Computed values

At the r²SCAN+rVV10 level, initially bare (10-10)-oriented AlN after a surface uptake of 9.7 × 10¹⁴ HBr/cm² (periodic surface cell, 0.93 nm² in area) (remark: a rebuilt layer, which a real surface needn't reach; from a provisional projection) shows a mean Br-Al ICOHP for added Br bonded to 1 Al of -6.66 eV and an ICOBI-derived mean bond order of Br–Al bonds formed by added Br having 1 Al in the first coordination shell of 0.90.
According to r²SCAN+rVV10, HBr-treated Al2O3(0001) (alpha phase, bare before treatment, 2.9 molecules adsorbed per nm²) (periodic surface cell, 1.37 nm² in area) (remark: from a provisional projection) has a mean Br-Al ICOHP for added Br bonded to 1 Al of -7.34 eV and an ICOBI-derived mean bond order of Br–Al bonds formed by added Br having 1 Al in the first coordination shell of 0.96.